Formula; Space group; Method; Result
scandium magnesium indium nitride Sc2MgInN; P4/mmm; r2SCAN; "interband ε2 (3 eV) 14; interband ε2 (5 eV) 7.2"
intermetallic PdAg8; I4/mmm; r2SCAN; "interband ε2 (0.5 eV) 135; interband ε2 (0.75 eV) 29; interband ε2 (1 eV) 10; interband ε2 (1.25 eV) 5.0; interband ε2 (1.5 eV) 3.0; interband ε2 (2 eV) 4.6"